Simulation summary

[transition-state theory on rev-vdW-DF2//r2SCAN+rVV10] bare W(110) slab, reaction HfCl4 → HfCl3* + Cl* at a full inhibitor layer of thiophene (bound by thiophene → C4H4S*; 2.7 per nm²), surface cell area 1.48 nm², p = 10 Pa (remark: not checked against measurements; from a constrained structure, not a true saddle; the product can fall back, so it assumes a further step that takes 1 s; with estimated vibrations): log10 of the net rate per site in s⁻¹, ignoring competing reactions (150 °C) = -9.2, log10 of the net rate per site in s⁻¹, ignoring competing reactions (250 °C) = -10.1, log10 of the net rate per site in s⁻¹, ignoring competing reactions (350 °C) = -10.7
[transition-state theory on rev-vdW-DF2//r2SCAN+rVV10] bare Ru(0001) slab, reaction TiBr4 → TiBr3* + Br*, surface cell area 1.01 nm², p = 10 Pa (remark: this method missed its lab check on sticking probabilities; a higher saddle may lie on the way; other bonds change too; the adsorbed molecule has a nearly broken bond; the product can fall back, so it assumes a further step that takes 1 s): log10 of the net rate per site in s⁻¹, ignoring competing reactions (150 °C) = 2.5, log10 of the net rate per site in s⁻¹, ignoring competing reactions (250 °C) = 2.0, log10 of the net rate per site in s⁻¹, ignoring competing reactions (350 °C) = 1.6, log10 of the net rate per site in s⁻¹, ignoring competing reactions (450 °C) = 1.4
[transition-state theory on HSE06-D3(BJ)//r2SCAN+rVV10] Cu2O(100) with bridging OH at an areal density of 5.6/nm², standing in for copper's native oxide, reaction [C2H3O2]* + Ru(EtCp)2 → EtCp* + [C2H3O2]Ru(EtCp)* (Ru(EtCp)2 = bis(ethylcyclopentadienyl)ruthenium) at a full inhibitor layer of acetic acid (bound by AcOH + OH* → C2H3O2* + H2O; 5.6 per nm²), less one molecule per cell,, surface cell area 1.43 nm², p = 10 Pa (remark: not checked against measurements; from a constrained structure, not a true saddle; the constraint may raise the top; the product can fall back, so it assumes a further step that takes 1 s; with estimated vibrations): log10 of the net rate per site in s⁻¹, ignoring competing reactions (150 °C) = -43.2, log10 of the net rate per site in s⁻¹, ignoring competing reactions (250 °C) = -37.7, log10 of the net rate per site in s⁻¹, ignoring competing reactions (350 °C) = -34.0
[transition-state theory on r2SCAN+rVV10] bare Cu(111) slab, reaction C2H3O2* + H2 → AcOH + H* at a full inhibitor layer of acetic acid (bound by AcOH → C2H3O2* + ½ H2; 6.7 per nm²), surface cell area 1.48 nm², p = 10 Pa (remark: this method missed its lab check on layers' densities and losses; a higher saddle may lie on the way; other bonds change too): log10 of the net rate per site in s⁻¹, ignoring competing reactions (150 °C) = -6.0, log10 of the net rate per site in s⁻¹, ignoring competing reactions (250 °C) = -4.4, log10 of the net rate per site in s⁻¹, ignoring competing reactions (350 °C) = -3.3, log10 of the net rate per site in s⁻¹, ignoring competing reactions (450 °C) = -2.4
[transition-state theory on HSE06-D3(BJ)//r2SCAN+rVV10] amorphous SiO2 film surface with an areal OH density of 4.1/nm², reaction O-H* + MoO2Cl2 → O-MoO2Cl* + HCl at a full inhibitor layer of tris(dimethylamino)(methyl)silane (bound by SiMe(NMe2)3 + H* → SiC5H15N2* + C2H7N; 1.4 per nm²), surface cell area 1.45 nm², p = 10 Pa (remark: not checked against measurements; one patch of a glass that a learned potential made; the slab has a lower form; with estimated vibrations): log10 of the net rate per site in s⁻¹, ignoring competing reactions (250 °C) = -1.0, log10 of the net rate per site in s⁻¹, ignoring competing reactions (400 °C) = -1.1, log10 of the net rate per site in s⁻¹, ignoring competing reactions (550 °C) = -1.1
[transition-state theory on rev-vdW-DF2//r2SCAN+rVV10] amorphous Al2O3 film surface with an areal OH density of 7.2/nm², reaction O-H* + Si2H6 → O-SiH3* + SiH4, surface cell area 1.11 nm², p = 10 Pa (remark: this method missed its lab check on sticking probabilities; includes a surface proton's move; one patch of a glass that a learned potential made; other bonds change too; the slab has a lower form): log10 of the net rate per site in s⁻¹, ignoring competing reactions (150 °C) = -5.9, log10 of the net rate per site in s⁻¹, ignoring competing reactions (250 °C) = -4.8, log10 of the net rate per site in s⁻¹, ignoring competing reactions (350 °C) = -4.0, log10 of the net rate per site in s⁻¹, ignoring competing reactions (450 °C) = -3.5
[transition-state theory on optB88-vdW//r2SCAN+rVV10] clean (100) surface of TiN, reaction SiMe3(NHSiMe3) → SiMe3* + NHSiMe3* (SiMe3(NHSiMe3) = hexamethyldisilazane), surface cell area 1.16 nm², p = 10 Pa (remark: r2SCAN+rVV10 missed its lab check on sticking probabilities; crowded by its periodic images; the product can fall back, so it assumes a further step that takes 1 s): log10 of the net rate per site in s⁻¹, ignoring competing reactions (150 °C) = -8.2, log10 of the net rate per site in s⁻¹, ignoring competing reactions (250 °C) = -7.3, log10 of the net rate per site in s⁻¹, ignoring competing reactions (350 °C) = -7.5, log10 of the net rate per site in s⁻¹, ignoring competing reactions (450 °C) = -8.2
[transition-state theory on HSE06-D3(BJ)//r2SCAN+rVV10] AlN(0001) surface terminated by NH2 on three quarters of the top Al and by NH3 on the remaining quarter, reaction N-H* + Hf(MeCp)2Me2 → N-Hf(MeCp)Me2* + MeCpH (Hf(MeCp)2Me2 = dimethylbis(methylcyclopentadienyl)hafnium), surface cell area 1.00 nm², p = 10 Pa (remark: r2SCAN+rVV10 missed its lab check on sticking probabilities; a higher saddle may lie on the way; a lower path may exist; crowded by its periodic images; the polar slab has an unscreened field; with estimated vibrations): log10 of the net rate per site in s⁻¹, ignoring competing reactions (150 °C) = -23.4, log10 of the net rate per site in s⁻¹, ignoring competing reactions (250 °C) = -19.3, log10 of the net rate per site in s⁻¹, ignoring competing reactions (350 °C) = -16.6, log10 of the net rate per site in s⁻¹, ignoring competing reactions (450 °C) = -14.5